First-principles data

r2SCAN+U predicts that F8FeNa6 (Immm) has a field gradient Vzz (Fe) of 20.6 ×10²¹ V/m² and a field gradient's asymmetry (Fe) of 0.08. r2SCAN+rVV10 predicts that As6PuSr3Th2 (C2/m) has a field gradient Vzz (Th) of 7.57 ×10²¹ V/m², a field gradient's asymmetry (Th) of 0.10, a quadrupole coupling size (Th) of 569 MHz and a highest NQR line (Th) of 171 MHz.